{"formula": "one Cd atom on a free-standing 1H-WSe2 monolayer with a top-bottom Se vacancy pair at the closest possible separation", "case": "as adsorbed, periodic sheet model with 79 atoms", "xc": "r2SCAN+rVV10", "E_HOMO − E_vac (atom side) [eV]": -5.33, "E_LUMO − E_vac (atom side) [eV]": -4.18}